According to r2SCAN, an O atom (bonded to 2 In and 1 Ga; 2.89 Å from the defect) at an O vacancy (charge 0; the missing O was bonded to 1 In and 2 Ga; nearest metals Ga at 1.5 Å, In at 1.9 Å, Ga at 2.4 Å, Ga at 2.7 Å and Ga at 3.5 Å) in non-crystalline In-Ga oxide of metal composition In:Ga = 3:1 (remark: such values missed their lab check; a learned potential made the glass) has a C_Q (e²qQ/h) of ¹⁷O of 3.74 MHz and a η_Q of 0.85.